Simulation summary

Crystal & Theory & Remark & Result \\
\hline
Al$_{3}$W/a-Al$_{2}$O$_{3}$ & r2SCAN & a learned potential made the glass; this method failed a lab check: effective work function on HfO₂ & effective work function (EWF) 3.815 eV \\
a-HfO$_{2}$ on top of In$_{2}$AsP & r²SCAN with hybrid band edges & a learned potential made the glass; this method failed its lab check & conduction band offset of HfO$_{2}$ with respect to In$_{2}$AsP 2.99 eV; valence band offset of In$_{2}$AsP with respect to HfO$_{2}$ 2.499 eV \\
Fm-3m Li2Se(111) on R-3m Bi2Se3(0001) & r²SCAN+rVV10 with HSE06 band edges & - & valence band offset of Li$_{2}$Se with respect to Bi$_{2}$Se$_{3}$ 0.77 eV \\
tetragonal GeO$_{2}$(110) on cubic C(110) & r²SCAN+rVV10 & - & minimum atom–atom distance between film and substrate 1.38 angstrom \\
a-Sm$_{0.7}$B$_{0.3}$O$_{1.5}$ on top of Si & r²SCAN with hybrid band edges & a learned potential made the glass; this method failed its lab check; 4f levels left out & conduction band offset of Sm$_{0.7}$B$_{0.3}$O$_{1.5}$ with respect to Si 2.114 eV; valence band offset of Si with respect to Sm$_{0.7}$B$_{0.3}$O$_{1.5}$ 2.889 eV \\
crystalline Rh3Ir on amorphous Al2O3 with 7 O/nm² between them & r2SCAN & a learned potential made the glass; this method failed its lab check & effective work function (EWF) 6.587 eV \\
Ru(0001) on Nb2O5(111) (B-type pentoxide structure) & r²SCAN+rVV10 & this method failed a lab check: a work of adhesion's change between two substrates & reversible work per unit area to separate the interface into two free surfaces 1.62 J m-2; work of adhesion W$_{ad}$ (at most 2γ_metal) 1.62 J m-2; wetting angle 120 ° \\
I4/mmm In(001) on R-3 BaSnF6(10-10) & r²SCAN+rVV10 & - & minimum atom–atom distance between film and substrate 2.89 angstrom; interface dipole 0.02 eV \\